First-principles data

Q: What does HSE06 ΔSCF on r²SCAN+rVV10 geometries give for an O atom (in C7H9O3Ru; bonded to O and C; one of 2 alike) of the adsorbed product of the step O-Ru(EtCp)* + O3 → O-Ru(EtCpO3)* (earlier: Ru(EtCp)(dmpd) binds at O-H and loses dmpd as Hdmpd; dmpd = 2,4-dimethylpentadienyl) on SiO2(101) (α-cristobalite, single SiOH: 4.9 nm⁻²) (coverage 0.61 per nm²) (remark: not checked against measurements; the product may have lower forms; less sure, as electrons probably drifted into a level that the hole pulls down)?
A: The ΔBE(O 1s) vs. O bonded to O in O3(g) is -2.50 eV.

Q: What does LAK ΔSCF on r²SCAN geometries give for an O atom (neighbours In at 2.03 Å (which has 4 O), In at 2.04 Å (4 O), In at 2.12 Å (6 O); 1.82 Å from the defect) at an O vacancy (charge +2; the missing O was bonded to 3 In and 1 Ga; nearest metals In at 2.3 Å, Ga at 2.4 Å, In at 2.5 Å, In at 3.2 Å and Ga at 3.5 Å) in a-InGaO (In:Ga = 2:1) (remark: not checked against measurements; a learned potential made the glass; without the cell's charged background, about 0.2 eV higher per unit of positive charge)?
A: The O 1s core-level shift (CLS) from the mean O binding energy in the pristine film is 0.66 eV.

Task: estimate the PBEsol ΔSCF on r²SCAN+rVV10 geometries result for an O atom (in C12H9Co2O6; bonded to C; one of 3 alike) of reacted dicobalt hexacarbonyl tert-butylacetylene (split into C12H9Co2O6 (on N and Si) and H (on N)) on clean (0001) surface of β-Si3N4 (coverage 0.67 per nm²) (remark: not checked against measurements; the surface is metastable, as it has a lower form; other products may be lower; less sure, as electrons probably drifted into a level that the hole pulls down).
Answer: core-level O 1s binding-energy shift (relative to O bonded to C in gaseous CCTBA) -1.09 eV

Task: estimate the LAK ΔSCF on r²SCAN geometries result for an O atom (of a hydroxyl; neighbours Ga at 1.94 Å (which has 5 O), Ga at 1.95 Å (5 O); H at 0.969 Å; 0.97 Å from the defect) at interstitial H (charge +1; as a hydroxyl; nearest metals Ga at 2.5 Å, Ga at 2.6 Å, Ga at 2.6 Å, Ga at 3.1 Å and Ga at 3.2 Å) in amorphous multicomponent oxide with In, Ga and Zn cations in a mole ratio of 1:4:1 (remark: a learned potential made the glass; without the cell's charged background, about 0.2 eV higher per unit of positive charge).
Answer: O 1s core-level shift (CLS) from the mean O binding energy in the pristine film 1.15 eV

Task: estimate the HSE06 ΔSCF result for an O atom (bonded to 2 Zr at 2.04 to 2.12 Å and 1 Hf at 2.21 Å; 3.5 Å from the defect's centre; 1.3 Å into the amorphous Hf0.5Zr0.5O2 from the interface) at an O vacancy (charge +2; 2.7 Å into the amorphous Hf0.5Zr0.5O2 from the interface) in a stack of all-amorphous Hf0.5Zr0.5O2-on-SiO2 stack (remark: atoms' shifts narrowly missed their lab check; one small model of the interface; includes a wider rearrangement of the stack; atoms move off their sites).
Answer: O 1s core-level shift relative to the same atom in the defect-free structure 1.31 eV

Task: estimate the HSE06 ΔSCF on r²SCAN geometries result for the O atom (of those within 4 Å) whose 1s level changes most at an O vacancy holding two H (charge 0) in amorphous In-Ga-Zn oxide (In:Ga:Zn = 1:1:2) (remark: not checked against measurements; a learned potential made the glass; some sites include a lasting rearrangement of the glass).
Answer: mean O 1s core-level binding-energy shift over 8 sites (relative to the O mean in the defect-free film) -0.11 eV, O 1s core-level shift (CLS) from the mean O 1s BE of the defect-free film, minimum across 8 sites -0.85 eV, shift in O 1s core-electron binding energy (ΔCEBE) from the O average of the film without defects, maximum of 8 sites 0.35 eV and intersite spread in the chemical shift of the O 1s photoelectron binding energy (1σ, 8 sites) 0.47 eV

Task: estimate the HSE06 ΔSCF on r²SCAN geometries result for niobium replacing zirconium paired with a zirconium vacancy defect in baddeleyite (zirconium dioxide) (charge -3, atom: O with 1 Nb at 1.86 Å and 1 Zr at 2.03 Å, 1.9 Å from the defect) (remark: such values missed their lab check).
Answer: O 1s BE shift referenced to the same crystallographic site in the pristine host -0.64 eV and O 1s core-level shift with respect to the site-averaged pristine bulk value -0.89 eV

Task: estimate the r²SCAN ΔSCF result for lutetium replacing hafnium in monoclinic hafnia (charge -1, atom: O with 2 Hf at 2.00 to 2.08 Å and 1 Lu at 2.14 Å, 2.1 Å from the defect) (remark: such values missed their lab check).
Answer: O 1s BE shift referenced to the same crystallographic site in the pristine host -0.55 eV, O 1s core-level shift with respect to the site-averaged pristine bulk value -0.79 eV, O 1s initial-state CLS vs. the equivalent site in defect-free bulk -0.59 eV and final-state term of the O 1s CLS (referenced to the equivalent site in the defect-free bulk) 0.04 eV

Q: What does HSE06 ΔSCF on r²SCAN geometries give for an O atom (neighbours Zn at 1.91 Å (which has 4 O), Zn at 1.92 Å (4 O), In at 2.09 Å (6 O)) in amorphous In-Zn oxide (In:Zn = 1:3) (defect-free, quenched sample 6) (remark: not checked against measurements; a learned potential made the glass)?
A: The O 1s core-level shift (CLS) from the mean O binding energy in the pristine film is -0.27 eV.

Q: What does r²SCAN ΔSCF give for an oxygen–scandium divacancy in C-type scandia (charge -3, on the Sc site with 6 O at 2.12 Å, atom: O with 3 Sc at 1.97 to 2.08 Å, 2.4 Å from the defect) (remark: such values missed their lab check)?
A: The O 1s core-level shift (CLS) referenced to the ideal bulk crystal is -1.40 eV, the O 1s BE shift due to initial-state effects, relative to the perfect lattice is -1.32 eV and the final-state contribution to the O 1s core-level shift relative to the perfect crystal is -0.08 eV.

Task: estimate the HSE06 ΔSCF on r²SCAN geometries result for an O atom (of a hydroxyl; neighbours Ga at 1.91 Å (which has 4 O), Zn at 1.96 Å (3 O), Zn at 2.18 Å (5 O); H at 1.008 Å; 1.01 Å from the defect) at an O vacancy holding two H (charge +2; as one H on metal and a hydroxyl; the missing O was bonded to 1 Ga and 3 Zn; nearest metals Zn at 1.7 Å, Zn at 2.0 Å, Zn at 2.9 Å, Ga at 3.0 Å and Zn at 3.1 Å) in a-GaZnO (Ga:Zn = 1:2) (remark: a learned potential made the glass; includes a lasting rearrangement of the glass; without the cell's charged background, about 0.2 eV higher per unit of positive charge).
Answer: O 1s core-level shift (CLS) from the mean O binding energy in the pristine film 1.38 eV

Task: estimate the HSE06 ΔSCF result for an O atom (bonded to 2 Si at 1.60 to 1.61 Å with an angle of 135°; 4.0 Å from the defect's centre; 2.3 Å into the amorphous SiO2 from the SiO2/HfO2 interface nearest the channel's lower face) at an O vacancy (charge 0; 2.5 Å into the amorphous SiO2 from the Si/SiO2 interface at the channel's lower face) in a stack of HfO2/SiO2 (IL)/Si(001) (remark: atoms' shifts narrowly missed their lab check; one small model of the interface; atoms move off their sites).
Answer: O 1s core-level shift relative to the same atom in the defect-free structure 0.05 eV

Task: estimate the HSE06 ΔSCF result for an O atom (bonded to 4 Al at 1.82 to 2.04 Å; 4.3 Å from the defect's centre; 5.4 Å into the amorphous Al2O3 from the interface) at an O vacancy (charge +2; 3.7 Å into the amorphous Al2O3 from the interface) in a stack of amorphous Al2O3 on amorphous SiO2 (remark: atoms' shifts narrowly missed their lab check; one small model of the interface; includes a wider rearrangement of the stack).
Answer: O 1s binding energy shift relative to the average inside the defect-free amorphous Al2O3 1.23 eV

Task: estimate the PBEsol ΔSCF on r²SCAN+rVV10 geometries result for an O atom (bonded to C, and to La of the surface; one of 3 alike) of intact adsorbed Mo(CO)6 on unfunctionalized (0001) face of hexagonal La2O3 (coverage 0.83 per nm²) (remark: not checked against measurements; a bond of the surface opens; a little less sure, as it converged slowly).
Answer: shift in O 1s binding energy from O bonded to C in gaseous hexacarbonylmolybdenum -2.24 eV

Task: estimate the r²SCAN ΔSCF on r²SCAN+rVV10 geometries result for an O atom (in C9H21O3Ti; bonded to C and Ti) of the adsorbed product of the step Ti(OiPr)4 → Ti(OiPr)3* + OiPr* on TiO2(101) (anatase, clean surface) (coverage 0.86 per nm²) (remark: not checked against measurements; the product may have lower forms).
Answer: O 1s CLS relative to the O bonded to C and Ti in gas-phase titanium(IV) isopropoxide, Ti(OiPr)4 0.92 eV, initial-state part of the O 1s shift (relative to O bonded to C and Ti in gaseous Ti(OiPr)4) 2.16 eV and final-state (screening) part of the O 1s shift (relative to O bonded to C and Ti in gaseous Ti(OiPr)4) -1.24 eV

Task: estimate the HSE06 ΔSCF result for an O atom (bonded to 1 O at 1.45 Å and 2 Hf at 2.21 to 2.24 Å; 2.8 Å from the defect's centre; 3.0 Å into the amorphous HfO2 from the interface) at interstitial O (charge +2; 1.8 Å into the amorphous HfO2 from the interface) in a stack of all-amorphous HfO2-on-SiO2 stack (remark: atoms' shifts narrowly missed their lab check; one small model of the interface; includes a wider rearrangement of the stack; atoms move off their sites).
Answer: O 1s binding energy shift relative to the average inside the defect-free amorphous HfO2 3.39 eV